Computed values

According to PBEsol+U+V, CuCr2O7 (C2) (element: Cu) has a mean U by linear response of 10.37 eV, a mean V to the ligands by linear response of 1.48 eV and a d share of the valence-band top by PBEsol+U+V of 3 %. At the r2SCAN level, the (001) face of IrRu3Ca2Si4 (P4_2/mcm) shows a work function of 2.23 eV.